Simulation summary

| Formula | Space group | System | Method | ¹⁷O HFC principal value A_ii (lowest in magnitude) [MHz] | ¹⁷O HFC principal value A_ii (second largest in magnitude) [MHz] | ¹⁷O A-tensor eigenvalue of largest magnitude [MHz] | Core-polarization contribution to the ¹⁷O isotropic hyperfine coupling constant [MHz] |
|---|---|---|---|---|---|---|---|
| hafnium zirconate | Pc, monoclinic | Ta–Y defect pair (TaHf–YZr), polar orthorhombic phase, Hf and Zr in alternate (001) planes, charge -1, spin 1/2, about C1 symmetry, nucleus: O with 1 Ta at 2.14 Å, 2 Zr at 2.14 to 2.28 Å and 1 Hf at 2.22 Å, 2.14 Å from the atom with the most spin | hybrid DFT (HSE06) | 4.29 | 5.34 | -5.34 | 1.24 |